DFT results

r2SCAN run on ruthenium zinc antimonide (Ru9Zn7Sb8) (space group Fm-3m, no. 225) finished: magnetization M = 0.00 Bohr magnetons per atom
r2SCAN run on YbIr2 (space group Fd-3m) finished: magnetization M = 0.00 Bohr magnetons per atom
r2SCAN run on dysprosium ruthenium silicide (DyRuSi) (space group Pnma, no. 62) finished: G = 57 GPa, E = 150 GPa
r2SCAN run on Cs2BeSiTe4 (space group C2, no. 5), neutral Si monovacancy finished: vacancy-induced Δμ_tot = 0.00 μ_B
PBEsol run on tantalum iridium germanide (Ta3Ir12Ge2) (space group C222, no. 21) finished: magnetization M = 0.00 Bohr magnetons per atom
HSE06 run on ZrIr2SnSb2 (space group P-4m2) finished: computed bandgap = 0.00 eV
r²SCAN+rVV10 run on strontium tin sulfide (Sr3SnS) (space group Pnma, no. 62), (100) surface finished: E_surf = 0.63 J m-2
r²SCAN+rVV10 run on alamosite (lead(II) metasilicate) finished: density = 6.45 g/cm³, decomposition energy (negative if stable) = -20 meV atom⁻¹, crystal binding energy relative to isolated atoms = 5.70 eV per atom [lab value: density 6.5 g/cm³ (alamosite)]